formula & case & theory & remark & result \\
\hline
trifluoroacetylacetone (enol) adsorbed on bare Ir(111) & not dissociated, surface concentration 0.98E14 cm-2 & vdW-DF2 & - & shortest adsorbate–surface C–Ir distance 2.19 Å \\
CH3CH2CHC* dissociation to CH3CHCHC* + H* at the (10-11) surface of ruthenium & - & harmonic transition-state theory on optB88-vdW//rev-vdW-DF2 & the same calculation in rev-vdW-DF2 missed its lab check on barriers & log₁₀ of the forward rate constant kf (s⁻¹) at 200 °C 10.5; log₁₀ of the forward rate constant kf (s⁻¹) at 300 °C 10.9; log₁₀ of the forward rate constant kf (s⁻¹) at 400 °C 11.2; log₁₀(k_−1/s⁻¹), reverse step, per site with θ = 1 for each reacting adsorbate, T = 300 °C 6.6 \\
bare cubic TaN(100), distorted & surface Ta atom (bonded to 5 N, and to Br of the adsorbate; 0.5 Å below the adsorbate-free surface's top heavy atom) beside reacted HBr (split into Br (on Ta) and H (on Ta)), coverage 0.65 per nm² & PBEsol ΔSCF on r2SCAN+rVV10 geometries & its lab check passed, but had no case like this; the thin slab distorts; the surface is metastable, as it has a lower form; the slab is probably too thin, so it may be 0.4 eV off; its calibration, in a metal, may not carry over; other products may be lower & Ta 4f7/2 core-level binding energy relative to EF (calibrated against one experimental peak) 23.80 eV \\
Ni at the Σ19 (116)[1-10] STGB in bcc Mo & substitutional at the most compressed Mo site, one solute per 0.61 nm² & r²SCAN & this method missed its lab check & segregation energy from substitutional solution in bulk molybdenum (negative when the solute is bound) -1.76 eV \\
reaction Si(CH3)(OC(CH3)(CHC(CH3)(O)))* → acac* + SiCH3* on Co(0001) & acac: acetylacetonate & rev-vdW-DF2 & this method missed its lab check & energy barrier for the surface reaction from the adsorbed initial state 0.58 eV \\
Nb(N(CH3)2)5 + SiH4 → Nb(N(CH3)2)4(SiH3) + HN(CH3)2 (silylation, gas phase) & - & ωB97X-D3(BJ) & - & newly formed Nb–Si bond distance in product 1 2.62 Å; Mayer bond order between the newly bonded Nb and Si atoms in the first product 0.95; q_Nb (Hirshfeld, product 1) 0.73 e; H-N bond length in the second product (bond formed by the reaction) 1.01 Å; Mayer bond order between the newly bonded H and N atoms in the second product 0.98 \\
the gas-phase dissociation RuMe2 → RuMe + CH3 & - & CCSD(T)//ωB97X-D3(BJ) & not checked against measurements & dissociation energy at 0 K 2.33 eV \\
low-cristobalite SiO2 (101) facet carrying trimethylsilyloxy groups at 2.4/nm² and OH at 2.4/nm² & surface C atom (bonded to 3 H, and to F of the adsorbate; 0.9 Å below the adsorbate-free surface's top heavy atom) beside reacted XeF2 (split into Xe (with no bond to the surface), F (on Si) and CH3F (with CH3 from the slab, with no bond to the surface)), θ = 0.61 nm⁻² & r2SCAN on r2SCAN+rVV10 geometries & one of several forms of this termination; other products may be lower & ground-state Bader charge of C 0.50 e; Bader charge on core-ionised C, counting the hole's positive charge -0.47 e \\